polar orthorhombic (Pca21) HfO2 with Sm on 6.25% of the cation sites and compensating vacancies on 1.56% of the O sites, stress-free, one quasi-random Hf30Sm2O63 cell
functional: r2SCAN+rVV10
effective coordination number around Sm: 6.4
mean interatomic distance from Sm to its bonded neighbors: 2.316 Å
effective coordination number around Hf: 6.7
mean interatomic distance from Hf to its bonded neighbors: 2.129 Å
effective coordination number around O: 3.4
mean interatomic distance from O to its bonded neighbors: 2.134 Å

tetragonal (P42/nmc) Hf0.5Zr0.5O2 with Sm on 12.5% of the cation sites and compensating vacancies on 3.12% of the O sites, stress-free, one quasi-random Hf14Zr14Sm4O62 cell
functional: r2SCAN+rVV10
remark: the tetragonal cell is distorted, and is tetragonal only on average; nearer to cubic than to tetragonal
effective coordination number around Sm: 7.5
mean interatomic distance from Sm to its bonded neighbors: 2.368 Å
effective coordination number around Hf: 6.6
mean interatomic distance from Hf to its bonded neighbors: 2.132 Å
effective coordination number around Zr: 6.9
mean interatomic distance from Zr to its bonded neighbors: 2.166 Å

tetragonal (P42/nmc) ZrO2 with Sm on 18.8% of the cation sites and compensating vacancies on 4.69% of the O sites, stress-free, one quasi-random Zr26Sm6O61 cell
functional: r2SCAN+rVV10
remark: the tetragonal cell is distorted, and is tetragonal only on average; nearer to cubic than to tetragonal
effective coordination number around Sm: 7.8
mean interatomic distance from Sm to its bonded neighbors: 2.372 Å
effective coordination number around Zr: 6.6
mean interatomic distance from Zr to its bonded neighbors: 2.155 Å
effective coordination number around O: 3.5
mean interatomic distance from O to its bonded neighbors: 2.183 Å

antipolar orthorhombic Pbca ZrO2 with a samarium cation fraction of 12.5% and a compensating oxygen-vacancy concentration of 3.12% of O sites, stress-free, Zr28Sm4O62 SQS supercell, one configuration
functional: r2SCAN+rVV10
effective coordination number around Sm: 7.0
mean interatomic distance from Sm to its bonded neighbors: 2.357 Å
effective coordination number around Zr: 6.5
mean interatomic distance from Zr to its bonded neighbors: 2.142 Å
effective coordination number around O: 3.3
mean interatomic distance from O to its bonded neighbors: 2.156 Å